DFT results

| Compound | System | Method | Remark | avg. phonon-defect scattering rate (ΔIFC only, f = 2 THz) [ns⁻¹] | avg. phonon-defect scattering rate (ΔIFC only, f = 3 THz) [ns⁻¹] | avg. phonon-defect scattering rate (ΔIFC only, f = 4 THz) [ns⁻¹] | avg. phonon-defect scattering rate (ΔIFC only, f = 6 THz) [ns⁻¹] | avg. phonon-defect scattering rate (ΔIFC only, f = 8 THz) [ns⁻¹] | avg. phonon-defect scattering rate (ΔIFC only, f = 12 THz) [ns⁻¹] |
|---|---|---|---|---|---|---|---|---|---|
| 4H-silicon carbide | P interstitial, 4H polytype, charge +1, no free-carrier scattering, 1e20 defects/cm³ | PBEsol (partly with r2SCAN force constants) + T-matrix and Boltzmann transport | the same calculation in r2SCAN missed its lab check on dopants that give free carriers; the defect's scattering is probably a little low; from a small supercell, whose images affect the defect strongly | 1.1 | 7.6 | 38 | 170 | 170 | 140 |